Q: What does r²SCAN give for interstitial Si at the Si core of the 90° Shockley partial in SiC (space group F-43m) (Burgers vector 1/6⟨112⟩, line along ⟨110⟩, glide plane (111), core structure: glide set, with the double-period reconstruction, one defect per 12.3 Å of line) (remark: an electronic state is unsure)?
A: The distance of the lowest-energy site from the dislocation core centre, charge state +2 is 0.8 angstrom and the excess Voronoi volume, in the undecorated dislocation core, of the lowest-energy site for defect charge +2 is 5.1 %.